{"compound": "tetragonal BiOBr", "method": "revPBE+D3", "lattice constant a [Å]": 3.939, "lattice constant c [Å]": 7.952, "lab value": "a = 3.92, c = 8.09 Å (PbFCl type)"}
{"compound": "ZnIn2Te4", "space_group": "I-4, tetragonal", "method": "DFT (LDA)", "computed band gap [eV]": 0.8, "lab value": "band gap 1.4 eV (indirect, photoconductivity)"}
{"compound": "cubic SiB6", "method": "LAK", "remark": "from a calculation that gave no moduli", "elastic constant C11 [GPa]": 413, "elastic constant C12 [GPa]": 14.8, "elastic constant C13 [GPa]": 14.8, "elastic constant C33 [GPa]": 413, "elastic constant C44 [GPa]": -19.6, "elastic constant C66 [GPa]": -19.6}
{"compound": "NaI", "space_group": "Fm-3m", "system": "on the r2SCAN+rVV10 structure", "method": "r²SCAN with spin-orbit coupling, by independent particles and with the shift to HSE06's gap, where absorption reaches 1 per μm", "computed optical gap [eV]": 4.48, "lab value": "band gap 5.9 eV (300 K, Tl-activated scintillator)"}